MgSbO2F [P21/m] (+1% uniaxial strain along [001]) was studied in vdW-DF, where its calculated smallest direct gap equals 3.563 eV.

ordered Sr0.5Ca0.5BiO3 [R3, no. 146] (under biaxial strain of -2.25% in the (10-10) plane) was studied in revPBE0, where its calculated band gap equals 4.20 eV.

Within DFT (r2SCAN), SrAl2Te4 [P4/nbm] (-2% biaxial strain in the (110) plane) is found to have a lowest optical phonon at the zone centre (negative if imaginary) of 41.75 cm⁻¹, a mean electronic relative permittivity of 6.532 and a long-wavelength refractive index (mean over directions) of 2.556.

Cu2AlBSe4 [I-4, no. 82] (under uniaxial strain of +3% in the [001] direction, other dimensions fixed) was studied in evGW0@PBEsol, where its calculated band gap equals 2.26 eV.